First-principles data

Calculations on a (11-20) film of Hf4Sb2AsP (about 8 Å thick, with B for the outermost P) with vdW-DF3-opt2 yield a work function Φ of 4.40 eV. With GGA-PBEsol, we obtain for a (110) thin film of BAs (boron arsenide) (roughly 12 Å in thickness, outermost As sites occupied by N) a work function Φ of 4.79 eV. Calculations on Ba<sub>2</sub>IrBiN (P4/mmm) with optPBE-vdW yield an electronic density of states near the Fermi level (within about 0.4 eV) of 0.424 states/eV per atom. With LDA, we obtain for a neutral gallium vacancy (site 3 of 8) in ordered GaTe<sub>0.125</sub>Se<sub>0.625</sub>S<sub>0.25</sub> (P1) (32-site supercell) (remark: doubtful: the moment doesn't fit the electron count, so bands are partly filled on this k-mesh) a M<sub>tot</sub> per cell of 0.507 μ_B and a largest on-site spin moment of 0.079 μ_B. With LDA, we obtain for the (11-20) Ti<sub>4</sub>GaC<sub>2</sub>S surface (P-6m2) (7.8 Å thick film) a work function Φ of 3.46 eV. Calculations on a gold-for-magnesium substitution in Mg<sub>2</sub>Ag<sub>5</sub>Cu (Pbam) (site fraction 1/8) with GGA-PBEsol yield an energy of substitution of 0.40 eV. With r²SCAN, we obtain for a neutral scandium vacancy (site 2 of 2) in Sc<sub>2</sub>In<sub>3</sub>AlN<sub>6</sub> (Pmm2) (48-atom cell, μ<sub>i</sub> = μ<sub>i</sub>(pure element)) an energy of formation of 9.62 eV. With DD-r2SCANH, we obtain for Te<sub>2</sub>AsPS (C2/m) a computed band-gap energy of 0.64 eV. With PBEsol+DMFT, we obtain for CaCu<sub>6</sub>O<sub>8</sub> (Fm-3m) a largest screened d-shell local moment in the paramagnetic phase of 0.379 μ_B and a largest unscreened (instantaneous) d-shell local moment of 0.881 μ_B. With MACE-MPA-0 (machine-learned potential), we obtain for CsRbPdH<sub>2</sub> (Cmcm) a heat of formation of -0.25 eV atom⁻¹. Calculations on a neutral bismuth-on-scandium antisite (next to 2 Bi, 1 Se and 3 Te) in Sc<sub>4</sub>BiTe<sub>2</sub>Se (P2/m) (32-atom cell, μ<sub>i</sub> = μ<sub>i</sub>(pure element)) with GGA-PBEsol (remark: doubtful: this method may have relaxed the cell to another structure than the given one) yield an energy of formation of 3.32 eV. Calculations on Ru4Ir3RhCo6 (Pm) with GGA-PBEsol yield a heat of formation of 0.10 eV atom⁻¹.